DFT results

the RPA on the bulk modulus (on r²SCAN's orbitals) gives rhombohedral HfTaW2 [R3m] a B_RPA of 221 GPa.